Calculated properties

CaLaGaP [No. 63] | SCAN (remark: the magnetic order is undecided) | net magnetization: 0.04 μ_B/atom
Ga3Br5 [R3] | r2SCAN+rVV10 | net magnetization: 0.00 μ_B/atom
Cs2BeMoO4 [No. 82] | r2SCAN (remark: the magnetic order is undecided) | net magnetization: 0.25 μ_B/atom
BaBiSnF7 [No. 19] | r2SCAN | net magnetization: 0.00 μ_B/atom
MgSn5N4 [P2/m] | r2SCAN+rVV10 | net magnetization: 0.00 μ_B/atom
CrFeAl2 [No. 225] | r2SCAN | net magnetization: 0.82 μ_B/atom
Li2Ti5Se8 [No. 12] | r2SCAN | net magnetization: 0.00 μ_B/atom
MgAuInS2 [No. 129] | r2SCAN+rVV10 | net magnetization: 0.00 μ_B/atom
Ta2WO7 [No. 2] | r2SCAN+rVV10 | net magnetization: 0.00 μ_B/atom
AgMoO(PO4) [No. 15] | r2SCAN+U | net magnetization: 0.00 μ_B/atom
Ba2O [P3m1] | r2SCAN | net magnetization: 0.01 μ_B/atom
ZrFe2Co2Si2 [Pnnm] | r2SCAN | net magnetization: 1.11 μ_B/atom
Cu5AlO4 [No. 166] | r2SCAN | net magnetization: 0.00 μ_B/atom
Ba4Sr2Sn3Tc3O18 [No. 123] | HSE06 | net magnetization: 0.00 μ_B/atom
GdCu3O3 [No. 167] | r2SCAN | net magnetization: 0.00 μ_B/atom
Sm3Ir3O11 [Pn-3] | r2SCAN (remark: 4f moments left out; the magnetic order is undecided) | net magnetization: 0.00 μ_B/atom
BaTiIrO6 [No. 149] | r2SCAN (remark: the magnetic order is undecided) | net magnetization: 0.00 μ_B/atom
ZnSnSiO5 [No. 15] | r2SCAN+rVV10 | net magnetization: 0.00 μ_B/atom
Zr2WN4 [No. 12] | r2SCAN | net magnetization: 0.00 μ_B/atom
Er2LuC2 [No. 194] | r2SCAN (remark: 4f moments left out) | net magnetization: 0.00 μ_B/atom
Cs3Fe2Br9 [No. 167] | r2SCAN | net magnetization: 0.00 μ_B/atom
HfMn4 [No. 87] | r2SCAN | net magnetization: 0.00 μ_B/atom
Cu3Os4O12 [No. 204] | r2SCAN+U | net magnetization: 0.00 μ_B/atom
MgNb3Fe8 [No. 156] | r2SCAN (remark: the magnetic order is undecided) | net magnetization: 1.32 μ_B/atom